Computed values

Formula; System; Method; Remark; Result
gas-phase reaction FeCp(SiH3)(CO)2 → Fe(SiH3)(CO)2 + Cp; -; a collision-limit estimate on PBE0-D3(BJ); "not checked against measurements; a ground state's spin is unsure"; "log₁₀ of the upper-bound high-pressure-limit rate coefficient in s⁻¹ at 200 °C -23.2; log₁₀ of the upper-bound high-pressure-limit rate coefficient in s⁻¹ at 300 °C -15.4; log₁₀ of the upper-bound high-pressure-limit rate coefficient in s⁻¹ at 400 °C -10.0"
the gas-phase reaction Te(NCO)2 → Te(NCO) + NCO; -; a collision-limit estimate on PBE0-D3(BJ); not checked against measurements; "log₁₀ of the upper-bound high-pressure-limit rate coefficient in s⁻¹ at 200 °C -9.0; log₁₀ of the upper-bound high-pressure-limit rate coefficient in s⁻¹ at 300 °C -4.3; log₁₀ of the upper-bound high-pressure-limit rate coefficient in s⁻¹ at 400 °C -1.0"
the gas-phase reaction SbH → Sb + H; -; a collision-limit estimate on PBE0-D3(BJ); not checked against measurements; "log₁₀ of the upper-bound high-pressure-limit rate coefficient in s⁻¹ at 200 °C -11.6; log₁₀ of the upper-bound high-pressure-limit rate coefficient in s⁻¹ at 300 °C -7.0; log₁₀ of the upper-bound high-pressure-limit rate coefficient in s⁻¹ at 400 °C -3.8"
gas-phase reaction Zn(CH2SiMe3)Cl → ZnCl + CH2SiMe3; -; a collision-limit estimate on ωB97M-V//PBE0-D3(BJ); not checked against measurements; "log₁₀ of the upper-bound high-pressure-limit rate coefficient in s⁻¹ at 200 °C -15.8; log₁₀ of the upper-bound high-pressure-limit rate coefficient in s⁻¹ at 300 °C -9.7; log₁₀ of the upper-bound high-pressure-limit rate coefficient in s⁻¹ at 400 °C -5.4"
gas-phase reaction SiMe3(OEt) → SiMe3 + OEt; -; a collision-limit estimate on PBE0-D3(BJ); not checked against measurements; "log₁₀ of the upper-bound high-pressure-limit rate coefficient in s⁻¹ at 200 °C -31.0; log₁₀ of the upper-bound high-pressure-limit rate coefficient in s⁻¹ at 300 °C -22.1; log₁₀ of the upper-bound high-pressure-limit rate coefficient in s⁻¹ at 400 °C -15.9"
the gas-phase reaction ZnI2 → ZnI + I; -; a collision-limit estimate on ωB97M-V//PBE0-D3(BJ); not checked against measurements; "log₁₀ of the upper-bound high-pressure-limit rate coefficient in s⁻¹ at 200 °C -16.1; log₁₀ of the upper-bound high-pressure-limit rate coefficient in s⁻¹ at 300 °C -10.3; log₁₀ of the upper-bound high-pressure-limit rate coefficient in s⁻¹ at 400 °C -6.3"
gas-phase reaction [SnBr2]2 → 2 SnBr2; -; a collision-limit estimate on ωB97M-V//PBE0-D3(BJ); not checked against measurements; "log₁₀ of the upper-bound high-pressure-limit rate coefficient in s⁻¹ at 200 °C 7.0; log₁₀ of the upper-bound high-pressure-limit rate coefficient in s⁻¹ at 300 °C 9.1; log₁₀ of the upper-bound high-pressure-limit rate coefficient in s⁻¹ at 400 °C 10.6"
gas-phase reaction Mo(MeCp)(CO)2(NO) → Mo(MeCp)(CO)2 + NO; -; a collision-limit estimate on PBE0-D3(BJ); "not checked against measurements; a ground state's spin is unsure"; "log₁₀ of the upper-bound high-pressure-limit rate coefficient in s⁻¹ at 200 °C -18.2; log₁₀ of the upper-bound high-pressure-limit rate coefficient in s⁻¹ at 300 °C -11.7; log₁₀ of the upper-bound high-pressure-limit rate coefficient in s⁻¹ at 400 °C -7.1"
gas-phase reaction Zn(OMe)2 → Zn(OMe) + OMe; -; a collision-limit estimate on ωB97M(2)//PBE0-D3(BJ); not checked against measurements; "log₁₀ of the upper-bound high-pressure-limit rate coefficient in s⁻¹ at 200 °C -19.7; log₁₀ of the upper-bound high-pressure-limit rate coefficient in s⁻¹ at 300 °C -13.0; log₁₀ of the upper-bound high-pressure-limit rate coefficient in s⁻¹ at 400 °C -8.3"
gas-phase reaction As(OtBu)3 → As(OtBu)2 + OtBu; -; a collision-limit estimate on ωB97M(2)//PBE0-D3(BJ); not checked against measurements; "log₁₀ of the upper-bound high-pressure-limit rate coefficient in s⁻¹ at 200 °C -15.9; log₁₀ of the upper-bound high-pressure-limit rate coefficient in s⁻¹ at 300 °C -9.5; log₁₀ of the upper-bound high-pressure-limit rate coefficient in s⁻¹ at 400 °C -5.0"
gas-phase reaction SiCl2(thf) → SiCl2 + THF; thf: tetrahydrofuran; a collision-limit estimate on r²SCAN-D4//PBE0-D3(BJ); not checked against measurements; "log₁₀ of the upper-bound high-pressure-limit rate coefficient in s⁻¹ at 200 °C 9.8; log₁₀ of the upper-bound high-pressure-limit rate coefficient in s⁻¹ at 300 °C 11.3; log₁₀ of the upper-bound high-pressure-limit rate coefficient in s⁻¹ at 400 °C 12.3"
the gas-phase reaction SiCl3(OSiMe3) → SiCl3 + OSiMe3; -; a collision-limit estimate on r²SCAN-D4//PBE0-D3(BJ); not checked against measurements; "log₁₀ of the upper-bound high-pressure-limit rate coefficient in s⁻¹ at 200 °C -39.5; log₁₀ of the upper-bound high-pressure-limit rate coefficient in s⁻¹ at 300 °C -29.2; log₁₀ of the upper-bound high-pressure-limit rate coefficient in s⁻¹ at 400 °C -21.9"
gas-phase reaction CHF3 → CHF2 + F; -; a collision-limit estimate on CCSD(T)//PBE0-D3(BJ); not checked against measurements; "log₁₀ of the upper-bound high-pressure-limit rate coefficient in s⁻¹ at 200 °C -40.1; log₁₀ of the upper-bound high-pressure-limit rate coefficient in s⁻¹ at 300 °C -29.9; log₁₀ of the upper-bound high-pressure-limit rate coefficient in s⁻¹ at 400 °C -22.8"
gas-phase reaction [HfCl4]2 → 2 HfCl4; -; a collision-limit estimate on PBE0-D3(BJ); "not checked against measurements; at the collision or kT/h limit"; log₁₀ of the upper-bound high-pressure-limit rate coefficient in s⁻¹ at 200 °C 13.0
gas-phase reaction BCl2(NiPr2) → BCl2 + NiPr2; -; a collision-limit estimate on PBE0-D3(BJ); not checked against measurements; "log₁₀ of the upper-bound high-pressure-limit rate coefficient in s⁻¹ at 200 °C -33.6; log₁₀ of the upper-bound high-pressure-limit rate coefficient in s⁻¹ at 300 °C -24.1; log₁₀ of the upper-bound high-pressure-limit rate coefficient in s⁻¹ at 400 °C -17.5"
gas-phase reaction InMe2(hfac) → InMe2 + hfac; hfac: hexafluoroacetylacetonato; a collision-limit estimate on ωB97M-V//PBE0-D3(BJ); not checked against measurements; "log₁₀ of the upper-bound high-pressure-limit rate coefficient in s⁻¹ at 200 °C -27.2; log₁₀ of the upper-bound high-pressure-limit rate coefficient in s⁻¹ at 300 °C -18.8; log₁₀ of the upper-bound high-pressure-limit rate coefficient in s⁻¹ at 400 °C -13.0"